Task: estimate the DFT-LDA result for SnGe3S2Se2 (space group Pm).
Answer: conduction-band effective mass 0.34 m0

Q: What does DFT-LDA give for Mn6InZnN2 (space group P4/mmm) (lattice fixed to that of Mn6AgZnN2)?
A: The mean nearest-neighbor separation is 2.018 Å and the average distance from the In site to its 12 nearest neighbors is 2.681 Å.

Q: What does GFN1-xTB (tight binding) give for Ag3Cl2Br (space group Immm)?
A: The calculated energy band gap is 1.7 eV.

Task: estimate the DFT (PBE) result for Sr6SiGeO2 (space group Imm2).
Answer: mean atomic volume 26 Å^3/atom

Task: estimate the EAM (force field) result for hcp Co (space group P63/mmc) (biaxially strained by +3.6% in the (0001) plane, cell otherwise fixed) (remark: without LO-TO splitting).
Answer: top zone-centre optical mode 323 cm-1

Q: What does DFT (PBE) give for TiNbCo4Al2 (space group P-4m2) ((001) biaxial strain, ε = -0.5%) (remark: doubtful: the average over energy may be far from the value at the Fermi level itself, and can even change the other way)?
A: The mean density of states in a window of roughly ±0.2 eV centred on E_F is 0.905 states/eV per atom.

Q: What does DFT (PBE) give for HfNiGe (space group F-43m) (remark: without LO-TO splitting)?
A: The top zone-centre optical mode is 237 cm-1.

Q: What does PET-MAD-S 1.6 (machine-learned potential) give for PbZnS2 (space group I4/mcm)?
A: The formation enthalpy is -0.7 eV per atom.

Q: What does MACE-MPA-0 (machine-learned potential) give for ScAl3O6 (space group P-3m1) (remark: without LO-TO splitting)?
A: The top zone-centre optical mode is 732 cm-1.

Task: estimate the PW91 result for PbZrO3 (space group P4mm) (biaxially strained by +2% in the (001) plane, cell otherwise fixed).
Answer: conduction-band effective mass 0.35 m0

Q: What does DFT-LDA give for La2ScAlO6 (space group P4/mmm)?
A: The min. optical phonon freq. at Γ (imag. as negative) is -136.3 cm-1.

Q: What does PBE+D3 give for Ge2N2O (space group Imm2) (uniaxial [010] strain of +3%)?
A: The conduction-band effective mass is 0.34 m0.